Calculations on SnHfO3 in R3m with DFT-PBEsol yield a m_h* (harmonic average over directions) of 0.908 m₀, a Voigt–Reuss–Hill shear modulus of 54.05 GPa, a Hill-averaged Young's modulus of 142.2 GPa, a Γ-point frequency of the computational cell's topmost phonon branch of 791.9 cm-1, an isotropic Poisson ratio (VRH) of 0.316 and a longitudinal acoustic velocity (polycrystalline average) of 4.989 km/s.
With MACE-MPA-0 (machine-learned potential), we obtain for Ir4P4Te3S in R3 (remark: without LO-TO splitting) a top zone-centre optical mode of 364 cm-1.
With r2SCAN+SOC, we obtain for Ir3Ga2Al in P4/mmm a DOS within ~0.2 eV of E_F of 0.325 states/eV per atom.
With HSE12, we obtain for RbNaLi2S2 in P4mm a computed lowest direct bandgap of 3.680 eV.
With WC, we obtain for BeAg2GeS4 in I-4 (remark: doubtful: it includes the strain energy of another functional's geometry) a formation enthalpy of -0.45 eV/atom.
Calculations on W2PtIr in Amm2 (on the lattice of W2PtAg) with DFT-r2SCAN (remark: doubtful: the k-mesh, or the interpolation on it, may be too coarse) yield an intrinsic resistivity at 300 K of 92.0 μΩ·cm.
With DFT-PBEsol, we obtain for Na2TlPSe4 in I-42m (at 2 GPa) a computed lowest direct bandgap of 1.821 eV.
Calculations on TiW2 in I4/mmm with DFT-PBEsol yield a basal-plane ρ_e-ph at 300 K of 9.697 μΩ·cm, an e-ph resistivity at 300 K (I ∥ c) of 21.65 μΩ·cm, an electron-phonon coupling constant λ of 0.561 and a mean free path l_e of conduction electrons at 300 K of 6.832 nm.